First-principles data

At the r2SCAN+rVV10 level, C10H14O5 in Cc shows an average Bader charge of C of 0.52 e, an average Bader charge of H of 0.06 e and an average Bader charge of O of -1.19 e.
According to r2SCAN+rVV10, PdN2Se in Cmcm has a principal component of the electric field gradient at the nitrogen site of -11.5 ×10²¹ V/m², a quadrupole asymmetry parameter for nitrogen of 0.00, a magnitude of the N quadrupole coupling constant of 5.69 MHz, a highest N NQR frequency of 4.27 MHz, a principal component of the electric field gradient at the selenium site of 7.08 ×10²¹ V/m² and a quadrupole asymmetry parameter for selenium of 0.92.
According to r2SCAN+rVV10, C8H5BrCl3N3 in P21/m has an E_hull of 317 meV atom⁻¹, a cohesive energy of 4.65 eV atom⁻¹ and a volumetric mass density of 2.05 g/cm³.
At the r2SCAN meta-GGA level, Tl2AuF8 in C2/m shows an Au–F nearest-neighbor distance of 2.09 angstrom and a Tl–F nearest-neighbor distance of 2.16 angstrom.
At the r2SCAN meta-GGA level, PbFCl-type TbOCl shows a Tb 5d orbital occupancy per atom of 1.2, an occupied Tb 5d band centre relative to the VBM of -2.24 eV, an O 2p orbital occupancy per atom of 4.9, an occupied O 2p band centre relative to the VBM of -1.45 eV, a Cl 3p orbital occupancy per atom of 5.5 and an occupied Cl 3p band centre relative to the VBM of -2.01 eV.
According to r2SCAN meta-GGA, SrNi2AsN in Cmcm has a largest spin magnetic moment in an atom-centered sphere of 0.58 Bohr magnetons and a stabilization energy of the best altermagnetic state over the best competing magnetic state of -15 meV per magnetic atom.
According to r2SCAN meta-GGA, intermetallic WNi2 in Immm has a heat of formation of -0.04 eV atom⁻¹.
According to r2SCAN+U+rVV10, rubidium copper manganese chloride (Rb2Cu2MnCl6) in C2/m has a principal component of the electric field gradient at the rubidium site of 0.36 ×10²¹ V/m², a quadrupole asymmetry parameter for rubidium of 0.92, a magnitude of the Rb quadrupole coupling constant of 1.15 MHz, a highest Rb NQR frequency of 0.651 MHz, a principal component of the electric field gradient at the copper site of 12.0 ×10²¹ V/m² and a quadrupole asymmetry parameter for copper of 0.00.